Computed values

PET-OMat-S (machine-learned potential) predicts that the (110) surface of ScVFe2 in P4/mmm (8.2 Å film) has a specific surface energy of 1.9 J m⁻².

MACE-MPA-0 (machine-learned potential) predicts that Li<sub>2</sub>IrSi<sub>3</sub>(10-10) surface in P6<sub>3</sub>/mmc, hexagonal (thickness t = 4.3 Å) has a specific surface energy of 0.7 J m⁻².

HISS predicts that K<sub>2</sub>HgTe<sub>2</sub>(110) surface in C2/m, monoclinic (thickness t = 14.6 Å) (remark: doubtful: it includes the strain energy of another functional's geometry) has a specific surface energy of 0.2 J m⁻².

r²SCAN predicts that the (010) surface of RbCO2 in Pbam (5.6 Å film) has a specific surface energy of 1.5 J m⁻².

HSE predicts that LaSeCl(100) surface in Pnma, orthorhombic (thickness t = 15.0 Å) has a specific surface energy of 0.7 J m⁻².

HSE gives NbSn<sub>2</sub>(001) surface in I4/mmm, tetragonal (thickness t = 13.9 Å) (remark: doubtful: it includes the strain energy of another functional's geometry) a specific surface energy of 1.1 J m⁻².

GGA-PBEsol predicts that the (100) surface of Au3Cu7 in C2/m (19.9 Å film) has a specific surface energy of 1.6 J m⁻².

HSE12s predicts that Ni<sub>8</sub>SnAs<sub>2</sub>(001) surface in P-1, triclinic (thickness t = 18.0 Å) (remark: doubtful: it includes the strain energy of another functional's geometry) has a specific surface energy of 1.7 J m⁻².

r²SCAN gives the (10-10) surface of Hf4In2BN in P-3m1 (14.4 Å film) a specific surface energy of 2.3 J m⁻².

r²SCAN predicts that the (001) surface of PdAu3In in Cmcm (7.9 Å film) has a specific surface energy of 1.2 J m⁻².

HSE gives the (110) surface of ScPdAuZn in F-43m (6.8 Å film) (remark: doubtful: it includes the strain energy of another functional's geometry) a specific surface energy of 1.2 J m⁻².

GGA-PBEsol gives the (100) surface of VW3N4 in Imm2 (5.7 Å film) a specific surface energy of 2.5 J m⁻².

HSE12 gives β-Po(10-10) surface (thickness t = 12.4 Å) (remark: doubtful: it includes the strain energy of another functional's geometry) a specific surface energy of 0.2 J m⁻².

PET-OMAD-S (machine-learned potential) predicts that the (10-10) surface of Ba2SrAu6 in P6/mmm (7.1 Å film) has a specific surface energy of 0.7 J m⁻².

r²SCAN predicts that CoNi<sub>2</sub>Zn(11-20) surface in R-3m, rhombohedral (thickness t = 6.3 Å) has a specific surface energy of 2.0 J m⁻².

r2SCAN+D3(BJ)-ATM+SOC gives Hf<sub>2</sub>TiMoN<sub>2</sub>(010) surface in Amm2, orthorhombic (thickness t = 3.7 Å) a specific surface energy of 2.9 J m⁻².